Simulation summary

Hf2CuPd (Pmm2), 3 + 3 superlattice by PET-OMAD-S (machine-learned potential) => heat of formation -0.42 eV per atom
Hf2C (Fd-3m) by DFT-PBEsol => heat of formation -0.75 eV per atom
AuAgSr2Ba2O4F2 (C2/m), (4+4) SL by SevenNet-l3i5 (machine-learned potential) => heat of formation -2.34 eV per atom
Ir4GaSn2Pb (P-6m2), 1 + 1 superlattice by MS2 (remark: doubtful: it includes the strain energy of another functional's geometry) => heat of formation -0.06 eV per atom